Calculated properties

* melt-quenched amorphous InGaZnO4 (quench rate 270 K/ps), O atom (bonded to 2 In and 1 Ga; 3.10 Å from the defect) at an O vacancy (charge 0; the missing O was bonded to 1 In, 1 Ga and 2 Zn; nearest metals Zn at 1.7 Å, Zn at 1.7 Å, Ga at 1.7 Å, In at 2.4 Å and In at 3.4 Å): r2SCAN meta-GGA (remark: such values missed their lab check; a learned potential made the glass; includes a lasting rearrangement of the glass) quadrupole coupling C_Q of ¹⁷O 4.68 MHz, field-gradient asymmetry η 0.58